Calculated properties

Q: What does LAK on r2SCAN geometries give for a Zn atom (bonded to 4 O; 3.92 Å from the defect) at an O vacancy (charge 0; the missing O was bonded to 2 In and 1 Zn; nearest metals In at 1.8 Å, In at 1.8 Å, Zn at 2.9 Å, Zn at 3.4 Å and Ga at 3.6 Å) in amorphous form of InGaZnO4 (remark: such values missed their lab check; a learned potential made the glass)?
A: The ⁶⁷Zn C_Q is 27.9 MHz.